Relaxed structures from a DFT study of an ordered monolayer of the alcohol C10H5F17O (R-OH → RO* + ½ H2, R = 1H,1H,2H,2H-perfluorodecyl) on bare Ta(110)

They can include metastable forms, forms that only their symmetry keeps from distorting, and reference structures, such as a clean host or a free molecule. Many lattices were held, and may come from another functional. Learned potentials proposed many of the starting structures, and made any amorphous part.

A slab (20 C, 34 F, 8 H, 2 O and 28 Ta atoms), relaxed in rev-vdW-DF2 with the first 14 atoms held:
92
Lattice="-9.5081 2.6893 0 -0.9508 -5.3786 0 0 0 42" pbc="T T F"
Ta -2.852 -4.034 1
Ta -9.508 -1.345 1
Ta -6.656 -1.345 1
Ta -3.803 -1.345 1
Ta -0.951 -1.345 1
Ta -7.606 1.345 1
Ta -4.754 1.345 1
Ta -7.606 -2.689 3.329
Ta -4.754 -2.689 3.329
Ta -1.902 -2.689 3.329
Ta -8.557 0 3.329
Ta -5.705 0 3.329
Ta -2.852 0 3.329
Ta 0 0 3.329
Ta -3.795 -1.354 5.638
Ta -6.65 -1.341 5.645
Ta -0.957 -1.337 5.645
Ta -7.612 1.338 5.646
Ta -2.847 -4.03 5.663
Ta -9.503 -1.345 5.682
Ta -4.757 1.341 5.676
Ta -7.599 -2.692 7.796
Ta -1.916 -2.649 7.926
Ta -2.829 -0.044 7.887
Ta -4.722 -2.666 7.951
Ta -8.548 0.02 7.95
Ta -5.723 -0.035 7.955
Ta -0.009 -0.016 7.961
O -9.97 -1.009 9.301
O -4.288 1.014 9.266
C -9.648 -0.973 10.724
C -4.089 0.9 10.706
H -5.734 -0.523 10.752
H -8.72 -1.558 10.852
H -3.207 0.251 10.853
H -9.447 0.079 10.992
H -1.675 -5.146 11.084
H -4.814 -3.476 11.101
C -5.318 0.289 11.382
H -6.108 1.04 11.545
C -1.268 -4.242 11.573
H -2.086 -3.515 11.703
F -4.064 -1.409 12.458
C -4.887 -0.316 12.701
F -8.399 2.355 12.768
C -10.221 -1.958 12.929
F -6.678 -1.836 12.949
F -1.572 -0.71 13.359
F -4.146 0.609 13.405
F -9.499 -0.92 13.482
C -6.051 -0.805 13.613
F -6.932 0.228 13.745
C -1.818 -5.064 13.945
F -2.639 -3.981 14.094
F -4.748 -2.335 14.874
C -5.615 -1.295 15.038
F -9.081 1.46 15.203
F -7.425 -2.8 15.379
C -0.394 -0.154 15.364
F -4.973 -0.261 15.657
F -2.252 -1.587 15.783
F -10.154 -1.817 15.933
C -6.776 -1.761 15.981
F -7.637 -0.718 16.142
C -1.552 -0.558 16.348
F -2.375 0.518 16.501
F -5.438 -3.282 17.237
C -6.285 -2.227 17.402
F -9.743 0.601 17.62
C -1.067 -1.02 17.773
F -7.155 1.672 17.811
F -5.611 -1.192 17.985
F -2.894 -2.493 18.207
F -0.381 0.013 18.347
C -7.426 -2.668 18.382
F -8.276 -1.618 18.567
C -2.218 -1.439 18.755
F -3.07 -0.384 18.901
F -5.142 1.175 19.638
C -6.92 -3.131 19.79
F -0.899 -2.944 20.064
C -1.735 -1.872 20.181
F -7.81 0.792 20.299
F -6.232 -2.108 20.376
F -3.561 -3.35 20.699
F -1.066 -0.836 20.766
C -7.084 1.817 20.796
F -8.856 -2.53 21.084
C -2.87 -2.291 21.173
F -3.719 -1.267 21.4
F -6.486 1.407 21.938
F -2.294 -2.644 22.345

A slab (20 C, 34 F, 8 H, 2 O and 28 Ta atoms), relaxed in rev-vdW-DF2 with the first 14 atoms held:
92
Lattice="-9.5081 2.6893 0 -0.9508 -5.3786 0 0 0 42" pbc="T T F"
Ta -2.852 -4.034 1
Ta -9.508 -1.345 1
Ta -6.656 -1.345 1
Ta -3.803 -1.345 1
Ta -0.951 -1.345 1
Ta -7.606 1.345 1
Ta -4.754 1.345 1
Ta -7.606 -2.689 3.329
Ta -4.754 -2.689 3.329
Ta -1.902 -2.689 3.329
Ta -8.557 0 3.329
Ta -5.705 0 3.329
Ta -2.852 0 3.329
Ta 0 0 3.329
Ta -3.788 -1.35 5.636
Ta -6.647 -1.336 5.644
Ta -0.957 -1.338 5.641
Ta -7.616 1.338 5.645
Ta -2.848 -4.034 5.666
Ta -9.505 -1.342 5.677
Ta -4.756 1.344 5.671
Ta -7.605 -2.687 7.785
Ta -4.724 -2.665 7.922
Ta -1.911 -2.643 7.92
Ta -2.827 -0.051 7.912
Ta -8.545 0.018 7.953
Ta -5.721 -0.011 7.95
Ta -0.019 -0.022 7.957
O -9.974 -1.023 9.291
O -4.26 1.03 9.259
C -5.329 -4.121 10.691
C -9.686 -1.007 10.723
H -6.051 -3.296 10.82
H -5.615 -0.526 10.808
H -8.882 -1.741 10.898
H -9.316 0.002 10.976
H -4.346 -3.792 11.064
H -1.875 -4.972 11.152
C -4.864 0.007 11.424
C -1.418 -4.045 11.542
H -2.163 -3.233 11.481
H -4.039 -0.689 11.639
F -6.702 1.128 12.396
C -5.539 0.449 12.707
C -1.019 -4.261 12.992
F -6.844 -1.483 13.047
F -9.648 -2.631 13.076
F -1.99 -0.214 13.386
F -4.715 1.333 13.377
F -9.873 -0.452 13.468
C -5.904 -0.707 13.679
C -2.225 -4.553 13.939
F -3.013 -3.436 13.932
F -4.774 -1.453 13.869
F -7.569 0.5 14.853
C -6.456 -0.254 15.073
C -1.862 -4.924 15.42
F -0.165 -0.684 15.401
F -7.797 -2.175 15.502
F -5.502 0.518 15.672
F -1.114 -3.899 15.927
F -2.843 -0.853 15.884
C -6.818 -1.41 16.067
F -5.706 -2.174 16.257
F -3.875 -4.058 16.363
C -2.136 0.209 16.374
F -8.431 -0.143 17.274
C -7.317 -0.9 17.469
F -0.906 -1.171 17.889
C -1.74 -0.093 17.866
F -8.631 -2.827 17.966
F -6.34 -0.121 18.022
F -3.634 -1.475 18.337
F -2.031 -4.38 18.355
C -7.658 -2.03 18.5
F -6.539 -2.778 18.718
C -2.949 -0.397 18.821
F -3.772 0.691 18.833
F -9.285 -0.758 19.697
C -8.161 -1.5 19.886
F -1.766 -1.832 20.326
C -2.543 -0.713 20.302
F -7.193 -0.715 20.445
F -8.515 1.943 20.467
F -1.835 0.339 20.811
C -8.51 -2.603 20.936
F -4.479 -2.028 20.861
F -7.418 -3.323 21.265
C -3.739 -0.976 21.275
F -4.531 0.111 21.379
F -8.978 -1.993 22.049
F -3.234 -1.259 22.497

A slab (20 C, 34 F, 8 H, 2 O and 28 Ta atoms), relaxed in rev-vdW-DF2 with the first 14 atoms held:
92
Lattice="-9.5081 2.6893 0 -0.9508 -5.3786 0 0 0 42" pbc="T T F"
Ta -2.852 -4.034 1
Ta -9.508 -1.345 1
Ta -6.656 -1.345 1
Ta -3.803 -1.345 1
Ta -0.951 -1.345 1
Ta -7.606 1.345 1
Ta -4.754 1.345 1
Ta -7.606 -2.689 3.329
Ta -4.754 -2.689 3.329
Ta -1.902 -2.689 3.329
Ta -8.557 0 3.329
Ta -5.705 0 3.329
Ta -2.852 0 3.329
Ta 0 0 3.329
Ta -3.795 -1.352 5.643
Ta -6.649 -1.338 5.65
Ta -0.957 -1.336 5.637
Ta -7.612 1.341 5.647
Ta -2.855 -4.039 5.66
Ta -9.504 -1.342 5.678
Ta -4.761 1.343 5.681
Ta -7.611 -2.686 7.797
Ta -4.741 -2.679 7.941
Ta -1.922 -2.648 7.89
Ta -2.828 -0.042 7.919
Ta -8.539 0.031 7.956
Ta -5.716 -0.017 7.966
Ta -0.032 -0.024 7.955
O -9.969 -1.003 9.269
O -4.273 1.006 9.293
C -10.023 -0.725 10.698
C -4.403 1.227 10.733
H -4.594 -0.935 10.832
H -6.28 -3.573 10.873
H -1.35 -2.709 10.857
H -4.499 -3.528 11.044
H -9.082 -0.222 10.979
H -0.577 0.081 11.045
H -9.309 -2.616 11.525
C -10.227 -2.006 11.5
C -4.425 -0.09 11.525
F -6.707 -0.633 12.049
H -3.455 -0.261 12.016
C -5.53 -0.12 12.579
C -1.125 -4.315 12.91
F -2.338 -3.639 12.868
F -5.825 1.151 13.021
F -4.757 -2.209 13.379
F -1.36 -0.918 13.364
F -9.702 -0.767 13.451
C -5.147 -0.972 13.828
F -8.693 1.82 13.841
C -0.344 -0.146 13.875
F -7.193 -2.026 14.446
F -4.064 -0.361 14.404
C -6.257 -1.157 14.923
F -6.854 0.047 15.146
C -1.622 -5.151 15.362
F -2.742 -4.374 15.362
F -10.079 -1.738 15.848
F -1.932 -1.741 15.845
F -4.9 -2.772 16.047
C -5.703 -1.694 16.296
C -0.905 -0.985 16.331
F -9.274 0.956 16.353
F -7.46 -3.221 16.811
F -4.957 -0.704 16.866
C -6.819 -2.128 17.315
F -7.71 -1.1 17.43
C -1.257 -0.555 17.804
F -2.391 0.2 17.772
F -1.176 -5.178 18.285
F -2.543 -2.49 18.342
F -5.397 -3.515 18.635
C -6.293 -2.49 18.751
C -1.494 -1.743 18.8
F -9.881 0.172 18.834
F -5.658 -1.404 19.28
F -7.153 1.392 19.255
C -7.411 -2.923 19.761
F -8.268 -1.877 19.942
C -1.821 -1.297 20.266
F -2.948 -0.53 20.258
F -0.777 -0.564 20.754
F -3.114 -3.226 20.898
F -5.17 0.933 21.108
C -6.899 -3.346 21.179
C -2.07 -2.458 21.283
F -0.973 -3.232 21.415
F -6.2 -2.348 21.764
F -7.026 1.75 21.946
F -2.361 -1.91 22.484

A slab (10 C, 17 F, 4 H, 1 O and 16 Ta atoms), relaxed in rev-vdW-DF2 with the first 8 atoms held:
48
Lattice="-5.7048 0 0 -0.9508 -5.3786 0 0 0 42" pbc="T T F"
Ta -5.705 -4.034 1
Ta -2.852 -4.034 1
Ta -3.803 -1.345 1
Ta -0.951 -1.345 1
Ta -4.754 -2.689 3.329
Ta -1.902 -2.689 3.329
Ta -2.852 0 3.329
Ta 0 0 3.329
Ta -5.712 -4.029 5.649
Ta -2.867 -4.028 5.644
Ta -3.818 -1.335 5.673
Ta -0.961 -1.34 5.676
Ta -3.84 -5.336 7.907
Ta -4.757 -2.728 7.867
Ta -1.943 -2.689 7.942
Ta -0.946 -5.327 7.96
O -1.44 -1.017 9.273
H -5.69 -2.539 10.728
C -1.559 -1.052 10.729
H -2.451 -1.656 10.965
H -1.719 -0.018 11.076
C -0.298 -1.664 11.334
H -5.176 -0.936 11.348
F -4.491 -3.699 12.718
F -1.495 -3.191 12.701
C -0.575 -2.153 12.74
C -5.002 -2.668 13.472
F -4.094 -1.642 13.472
F -1.134 -1.141 13.489
F -6.097 -4.212 14.906
C -5.214 -3.169 14.943
F -3.367 -4.673 14.962
C -3.91 -3.647 15.677
F -3.029 -2.604 15.708
F -5.757 -2.145 15.662
F -5.049 -5.17 17.123
C -4.152 -4.139 17.153
F -1.401 -0.327 17.204
C -2.86 -4.642 17.89
F -1.939 -3.632 17.896
F -4.679 -3.106 17.869
C -3.097 -5.091 19.373
F -3.055 -0.732 19.392
F -0.348 -1.308 19.505
F -3.584 -4.04 20.094
C -0.869 -0.225 20.119
F -0.879 -4.637 20.19
F -1.227 -0.572 21.377

A slab (10 C, 17 F, 4 H, 1 O and 16 Ta atoms), relaxed in rev-vdW-DF2 with the first 8 atoms held:
48
Lattice="5.7048 0 0 -1.9016 5.3786 0 0 0 42" pbc="T T F"
Ta 0.951 1.345 1
Ta 3.803 1.345 1
Ta 0 4.034 1
Ta 2.852 4.034 1
Ta 0 0 3.329
Ta 2.852 0 3.329
Ta -0.951 2.689 3.329
Ta 1.902 2.689 3.329
Ta -0.003 4.038 5.65
Ta 0.941 1.353 5.655
Ta 3.796 1.352 5.689
Ta 2.843 4.042 5.655
Ta -1.89 5.37 7.845
Ta 1.845 2.731 7.936
Ta -0.948 2.727 7.959
Ta 0.925 5.361 7.964
O 3.325 1.698 9.294
C 3.488 1.748 10.748
H 0.848 5.08 10.764
H 4.572 1.684 10.946
H 3.124 2.729 11.093
C 2.74 0.595 11.422
H 1.689 0.85 11.623
F 2.821 5.158 12.433
C 3.434 0.211 12.71
F 0.992 3.284 12.733
F 3.555 1.311 13.535
C 0.819 4.427 13.481
F -0.519 4.699 13.527
F 2.663 3.995 14.929
C 1.312 4.19 14.947
F 0.811 1.848 14.976
F 1.029 5.324 15.646
C 0.651 2.989 15.707
F -0.684 3.246 15.83
F 2.427 2.075 17.028
C 1.247 2.747 17.149
F -0.221 0.872 17.356
F 1.495 3.942 17.752
C 0.284 1.92 18.073
F -0.745 2.728 18.464
F 1.736 0.276 19.006
C 0.977 1.351 19.357
F 4.748 0.06 19.946
F 1.789 2.305 19.902
C -0.018 0.883 20.469
F -0.629 1.934 21.053
F 0.675 0.208 21.414

A slab (10 C, 17 F, 4 H, 1 O and 16 Ta atoms), relaxed in rev-vdW-DF2 with the first 8 atoms held:
48
Lattice="-5.7048 0 0 -0.9508 -5.3786 0 0 0 42" pbc="T T F"
Ta -5.705 -4.034 1
Ta -2.852 -4.034 1
Ta -3.803 -1.345 1
Ta -0.951 -1.345 1
Ta -4.754 -2.689 3.329
Ta -1.902 -2.689 3.329
Ta -2.852 0 3.329
Ta 0 0 3.329
Ta -0.942 -1.352 5.646
Ta -3.799 -1.348 5.649
Ta -5.694 -4.043 5.674
Ta -2.844 -4.035 5.675
Ta -4.757 -2.651 7.865
Ta -5.673 -0.046 7.905
Ta -2.855 -0.045 7.944
Ta -1.866 -2.691 7.96
O -2.384 -4.358 9.275
C -2.519 -4.448 10.731
H -5.492 -0.305 10.72
H -3.314 -5.186 10.933
H -2.837 -3.461 11.103
C -1.199 -4.896 11.352
H -6.194 -4.056 11.426
F -1.289 -1.239 12.611
F -4.289 -1.514 12.687
C -0.488 -0.111 12.723
F -4.997 -4.821 13.463
F -2.112 -4.591 13.519
C -4.877 -0.532 13.45
F -3.21 -2.567 14.898
F -5.932 -2.097 14.897
C -5.05 -1.052 14.92
C -3.728 -1.533 15.62
F -2.843 -0.493 15.615
F -5.575 -0.035 15.66
F -2.097 -3.544 17.122
F -4.818 -3.054 17.1
C -3.93 -2.014 17.106
C -2.618 -2.495 17.821
F -1.719 -1.465 17.82
F -4.45 -0.983 17.829
F -3.718 -3.989 19.335
C -2.823 -2.958 19.305
F -1.017 -4.546 19.409
C -1.527 -3.459 20.025
F -3.31 -1.916 20.039
F -0.587 -2.489 20.063
F -1.853 -3.795 21.294

A slab (10 C, 17 F, 4 H, 1 O and 20 Ta atoms), relaxed in rev-vdW-DF2 with the first 10 atoms held:
52
Lattice="-6.6556 2.6893 0 -0.9508 -5.3786 0 0 0 42" pbc="T T F"
Ta -2.852 -4.034 1
Ta -6.656 -1.345 1
Ta -3.803 -1.345 1
Ta -0.951 -1.345 1
Ta -4.754 1.345 1
Ta -4.754 -2.689 3.329
Ta -1.902 -2.689 3.329
Ta -5.705 0 3.329
Ta -2.852 0 3.329
Ta 0 0 3.329
Ta -2.856 -4.036 5.649
Ta -4.76 1.346 5.627
Ta -6.666 -1.342 5.661
Ta -3.802 -1.342 5.677
Ta -0.951 -1.337 5.662
Ta -4.789 -2.713 7.916
Ta -1.861 -2.713 7.867
Ta -0.02 0.005 7.917
Ta -5.73 0.057 7.906
Ta -2.843 0.035 7.971
O -4.311 -1.04 9.28
C -4.592 -1.136 10.713
H -5.353 -1.926 10.832
H -2.661 -2.117 10.943
H -5.04 -0.177 11.029
F -2.226 0.553 10.978
C -3.35 -1.486 11.535
C -2.623 -0.256 12.034
F -0.467 -1.24 12.095
H -3.659 -2.07 12.418
F -1.15 -3.917 12.544
F -3.48 0.509 12.804
C -1.362 -0.579 12.895
C -1.585 -4.737 13.552
F -6.076 -3.029 13.669
F -1.77 -1.418 13.9
F -5.851 -0.361 14.175
F -2.488 -4.066 14.323
C -7.008 -2.412 14.456
C -6.318 -1.19 15.157
F -4.174 -2.221 15.358
F -6.475 2.11 15.431
F -3.931 0.487 15.814
F -0.592 -3.226 15.908
C -5.115 -1.563 16.098
C -4.418 -0.343 16.783
F -2.234 -1.325 17.033
F -5.568 -2.383 17.089
F -5.331 0.325 17.544
C -3.214 -0.698 17.719
F -2.719 0.46 18.216
F -3.604 -1.48 18.747

A slab (10 C, 17 F, 4 H, 1 O and 20 Ta atoms), relaxed in rev-vdW-DF2 with the first 10 atoms held:
52
Lattice="-6.6556 2.6893 0 -0.9508 -5.3786 0 0 0 42" pbc="T T F"
Ta -2.852 -4.034 1
Ta -6.656 -1.345 1
Ta -3.803 -1.345 1
Ta -0.951 -1.345 1
Ta -4.754 1.345 1
Ta -4.754 -2.689 3.329
Ta -1.902 -2.689 3.329
Ta -5.705 0 3.329
Ta -2.852 0 3.329
Ta 0 0 3.329
Ta -2.855 -4.035 5.634
Ta -6.658 -1.346 5.644
Ta -3.809 -1.338 5.668
Ta -0.95 -1.345 5.676
Ta -4.754 1.351 5.661
Ta -0.947 -5.355 7.945
Ta -4.776 -2.687 7.913
Ta -1.931 -2.712 7.926
Ta -5.662 -0.03 7.868
Ta -2.875 0.061 7.935
O -1.422 -1.034 9.276
C -1.154 -1.09 10.714
H -6.894 0.997 10.831
H -2.873 -2.42 10.866
H -0.944 -0.06 11.052
F -3.799 0.102 11.18
C -2.292 -1.731 11.511
F -5.215 -2.011 12.072
C -3.225 -0.718 12.136
H -1.863 -2.327 12.33
C -4.373 -1.388 12.959
F -2.512 0.115 12.983
F -5.68 0.607 13.123
F -7.368 -1.407 13.585
F -3.805 -2.345 13.758
C -5.212 -0.438 13.88
C -6.452 -1.131 14.566
F -4.389 0.057 14.844
F -6.055 -2.305 15.136
F -0.967 -1.812 15.065
F -2.546 -4.203 15.476
C -7.159 -0.26 15.67
C -1.696 -3.674 16.401
F -3.128 -1.765 16.61
F -6.248 0.085 16.622
F -1.176 -4.692 17.151
F -3.603 1.335 17.319
C -2.528 -2.743 17.35
C -3.663 -3.464 18.154
F -1.69 -2.159 18.255
F -4.309 -2.534 18.895
F -3.159 -4.403 18.981

A slab (10 C, 17 F, 4 H, 1 O and 20 Ta atoms), relaxed in rev-vdW-DF2 with the first 10 atoms held:
52
Lattice="-6.6556 2.6893 0 -0.9508 -5.3786 0 0 0 42" pbc="T T F"
Ta -2.852 -4.034 1
Ta -6.656 -1.345 1
Ta -3.803 -1.345 1
Ta -0.951 -1.345 1
Ta -4.754 1.345 1
Ta -4.754 -2.689 3.329
Ta -1.902 -2.689 3.329
Ta -5.705 0 3.329
Ta -2.852 0 3.329
Ta 0 0 3.329
Ta -2.858 -4.034 5.63
Ta -6.654 -1.336 5.642
Ta -3.815 -1.344 5.664
Ta -0.952 -1.343 5.675
Ta -4.756 1.351 5.668
Ta -4.77 -2.69 7.926
Ta -1.958 -2.715 7.926
Ta -7.588 -2.643 7.935
Ta -5.663 -0.029 7.892
Ta -2.88 0.045 7.899
O -1.372 -1.022 9.269
C -1.559 -0.693 10.683
H -2.491 -0.102 10.756
F -6.336 -0.367 10.886
H -2.316 -2.685 11.025
H -0.721 -0.047 10.988
C -1.698 -1.932 11.555
C -7.08 0.057 11.974
F -5.348 1.702 12.091
H -2.238 -1.662 12.475
F -0.784 -3.772 12.678
C -6.108 0.882 12.885
F -4.613 -0.974 12.981
F -3.032 1.052 13.444
F -0.205 -1.029 13.723
C -5.152 0.011 13.767
C -3.962 0.813 14.42
F -5.892 -0.566 14.753
F -5.376 -3.371 14.888
F -2.898 -1.183 15.139
F -2.101 -4.238 15.26
C -3.273 0.049 15.609
C -2.02 0.762 16.24
F -0.667 -1.18 16.603
F -4.183 -0.112 16.61
F -3.416 -3.497 16.886
F -6.766 -1.612 17.168
C -1.235 -0.13 17.267
C -1.032 -4.779 18.032
F -2.102 -0.614 18.201
F -1.504 -3.76 18.781
F -6.14 2.392 18.85
